scalar-relativistic r²SCAN run on an isolated pair of neutral Na and Al atoms, lowest electronic state found finished: HOMO energy at 0.8 Å = -4.14 eV, HOMO energy at 0.9 Å = -4.02 eV, HOMO energy at 1 Å = -3.96 eV, HOMO energy at 1.1 Å = -3.92 eV, HOMO energy at 1.2 Å = -3.87 eV, HOMO energy at 1.3 Å = -3.82 eV
transition-state theory on r²SCAN+rVV10 (no better than guessing on published processes) run on pristine Co(0001) compared to a-SiO2 with a surface OH density of 4.1 per nm², initial uptake of tricarbonyl(trimethylenemethane)ruthenium after the inhibitor 3-hexyne (100 Pa; a layer with a one-molecule gap in each cell wherever it stays), precursor pressure of 10 Pa (remark: this method missed its lab check on sticking probabilities; first steps on ideal surfaces, not a film's selectivity; one patch of a glass that a learned potential made; the limits are for a further step that takes 1 s or no time; the reference surface relaxed to a lower form; the slab has a lower form; this approach missed its lab check on selectivity; uptake on Co(0001) is rough) finished: lower bound on the uptake rate on Co(0001) relative to that on SiO2 at 250 °C, as log10 = 1.3, lower bound on the uptake rate on Co(0001) relative to that on SiO2 at 350 °C, as log10 = 1.1, upper limit of log10 of the uptake rate on Co(0001) over that on SiO2 at 250 °C = 2.8, upper limit of log10 of the uptake rate on Co(0001) over that on SiO2 at 350 °C = 4.4
HSE06-D3(BJ)//r²SCAN+rVV10 run on bulk ZnCl2 (Pna21), etch reaction ZnCl2(s) + 2 Hacac(g) → Zn(acac)2(g) + 2 HCl(g) (remark: only r2SCAN+rVV10 has a lab check's verdict) finished: overall reaction energy, normalized per atom removed = 1.97 eV
r²SCAN+rVV10 run on H/Si(111) (H-capped everywhere but the reacting site), band of the symmetric P-H stretch of PH2 bonded to Si (one mode per cell) at the reacting site after the step PH3(g) → PH2* + H* (at two neighbouring top atoms (bare Si and bare Si)), cell area 1.2 nm² (remark: the product may have lower forms) finished: harmonic wavenumber = 2363 cm⁻¹, anharmonic frequency (Morse estimate) = 2273 cm⁻¹, harmonic band position after H → D exchange = 1694 cm⁻¹
r²SCAN run on P-3m1 Pt2Al3(01-12) roughened by a half-monolayer strip of its own atoms between two straight steps, steps about 17.9 Å apart, 151 Å² surface cell (remark: not checked against measurements) finished: fraction of reflected electrons with conserved in-plane wavevector = 0.37, fraction of electrons undergoing interband reflection = 0.43
r²SCAN+rVV10 run on alpha-cristobalite SiO2 (101) surface carrying 4.9 × 10¹⁴ single silanols/cm², band of the rock of CH3 bonded to Si (the highest in wavenumber of 4 such; one mode per cell) at the reacting site after the step O-H* + SiMe3Cl → O-SiMe2Cl* + CH4, cell area 1.6 nm² (remark: the product may have lower forms) finished: assigned motion's contribution to the vibrational band = 49 %
transition-state theory on optB88-vdW//r²SCAN+rVV10 run on AlN(0001) surface terminated by NH2 on three quarters of the top Al and by NH3 on the remaining quarter, reaction N-H* + MoO2Br2 → N-MoO2Br* + HBr, 1.00 nm² surface unit cell, gas-phase pressure of 10 Pa (remark: r2SCAN+rVV10 missed its lab check on sticking probabilities; includes a surface proton's move; the polar slab has an unscreened field) finished: Arrhenius activation energy of the surface reaction starting from the adsorbed state at 250 °C = 0.42 eV, log k (base 10, k in s⁻¹) for the surface reaction from the adsorbed state at 250 °C = 9.6
PBEsol at r²SCAN's lattice run on α-Al2O3 (R-3c), C on O's site next to N on O's site, charge +3, C1 symmetry, local vibrational mode: the 2nd highest of 2, shared by the defect's C and N (remark: its lab check passed, but had no case like this; may lie within the host's longitudinal optical band) finished: harmonic wavenumber = 909 cm⁻¹